With DFT-r2SCAN, we obtain for Zn migration by the vacancy mechanism in Ti3SiC2 in P63/mmc (on Si's site, paired with a vacancy of Si) a Bader charge on Zn in the most stable configuration of -0.71 e, a magnetic moment of the zinc atom in the minimum-energy configuration of 0 μ_B, a ΔV_rel (ground state) of 3.1 Å^3, a minimum Zn-Ti distance in the ground state of 2.73 angstrom and a minimum Zn-Si distance in the ground state of 2.92 angstrom.
With DFT-r2SCAN, we obtain for Zn interstitial in a-Ir45Ta55 (largest interstitial voids as initial sites, relaxed, arithmetic mean over sites) (remark: a learned potential made the glass) a Zn Bader charge at the local minimum of -0.09 e, a VB(Zn), relaxed site of 12.5 Å^3, a magnetic moment of Zn at rest of 0 μ_B and a shortest Zn–X distance (X = any atom), relaxed geometry of 2.49 angstrom.
Calculations on the Zn_{Al} defect in PtAl2 in Fm-3m with DFT-r2SCAN yield a Zn Bader charge of 0.42 e, a magnetic moment on the Zn atom of 0 μ_B, a defect relaxation volume of -0.2 Å^3, a shortest zinc-platinum distance of 2.59 angstrom and a shortest zinc-aluminum distance of 2.94 angstrom.
Calculations on substitutional Zn on the Pd site in amorphous Pd80Si20 (averaged over sites) with DFT-r2SCAN (remark: a learned potential made the glass) yield a net Bader charge of Zn of 0.53 e, a volume enclosed by the zero-flux surfaces around Zn of 11.3 Å^3, a magnetic moment on Zn of 0 μ_B and a distance from Zn to its nearest neighbor of 2.54 angstrom.
With DFT-r2SCAN, we obtain for the Zn_{Al} defect in OsAl in Pm-3m a Zn Bader charge of 0.43 e, a magnetic moment on the Zn atom of 0 μ_B, a defect relaxation volume of 0.0 Å^3, a shortest zinc-osmium distance of 2.59 angstrom and a shortest zinc-aluminum distance of 3.00 angstrom.
Calculations on a surface Zn atom (bonded to 4 O; 2.6 Å below the adsorbate-free surface's top heavy atom) beside the adsorbed product of the step O-Si(OEt)3* + H2O → O-Si(OH)(OEt)2* + EtOH (earlier: Si(OEt)4 binds at O-H and loses OEt as EtOH) on OH-terminated amorphous InGaZnO4 (6.9 OH nm⁻²) (at a coverage of 0.86/nm²) with r2SCAN on r2SCAN+rVV10 geometries (remark: one small patch, and a learned potential made the glass; the surface is metastable, as it has a lower form; the product may have lower forms) yield a ground-state QTAIM charge of Zn of 1.30 e and a q_Bader(Zn) with the core hole (hole charge included) of 1.89 e.
With DFT-r2SCAN, we obtain for Zn on C's site in ZrC in Fm-3m a Zn Bader charge of -0.76 e, a magnetic moment on the Zn atom of 0 μ_B, a defect relaxation volume of 11.5 Å^3 and a shortest zinc-zirconium distance of 2.56 angstrom.
With DFT-r2SCAN, we obtain for Zn diffusing by the vacancy mechanism in NbAl3 in I4/mmm (substitutional on the Al site, paired with V_Al) a Bader charge on Zn in the most stable configuration of -0.46 e, a magnetic moment of the zinc atom in the minimum-energy configuration of 0 μ_B, a ΔV_rel (ground state) of -2.2 Å^3, a minimum Zn-Nb distance in the ground state of 2.72 angstrom and a minimum Zn-Al distance in the ground state of 2.84 angstrom.
Calculations on a surface Zn atom (bonded to 2 F and O, and to I of the adsorbate; 1.3 Å below the adsorbate-free surface's top heavy atom) beside reacted SiH2I2 (split into FH2ISi (with F from the slab, with no bond to the surface) and I (on Zn)) on fluorinated wurtzite ZnO(10-10) (F coverage 11.9 nm⁻²) (at a coverage of 0.75/nm²) with r2SCAN on r2SCAN+rVV10 geometries (remark: the surface is metastable, as it has a lower form; other products may be lower) yield a ground-state QTAIM charge of Zn of 1.26 e and a q_Bader(Zn) with the core hole (hole charge included) of 1.79 e.
Calculations on Zn migration by the vacancy mechanism in Ti2AlC in P63/mmc (on Al's site, paired with a vacancy of Al) with DFT-r2SCAN yield a Bader charge on Zn in the most stable configuration of -1.07 e, a magnetic moment of the zinc atom in the minimum-energy configuration of 0 μ_B, a ΔV_rel (ground state) of -0.4 Å^3, a minimum Zn-Ti distance in the ground state of 2.85 angstrom and a minimum Zn-Al distance in the ground state of 2.97 angstrom.
Calculations on a V_{S}-V_{S} pair in zinc-blende ZnS in F-43m (charge state -2) with DFT-r2SCAN (remark: the vacancy's electrons may be shared out unevenly) yield a q_Bader(Zn) averaged over 2 atoms 3.6 Å from the defect center of 0.58 e, a q_Bader(Zn) for one atom 4.0 Å from the defect center of 0.93 e, a q_Bader(S) averaged over 2 atoms 4.1 Å from the defect center of -0.94 e, a q_Bader(S) for one atom 4.2 Å from the defect center of -0.94 e, a q_Bader(S) averaged over 4 atoms 4.9 Å from the defect center of -0.95 e and a q_Bader(S) averaged over 2 atoms 5.0 Å from the defect center of -0.95 e.
Calculations on substitutional Zn on the Hf site in amorphous Hf41Si11N48 (averaged over sites) with DFT-r2SCAN (remark: a learned potential made the glass) yield a net Bader charge of Zn of 0.72 e, a volume enclosed by the zero-flux surfaces around Zn of 12.8 Å^3, a magnetic moment on Zn of 0 μ_B and a distance from Zn to its nearest neighbor of 2.01 angstrom.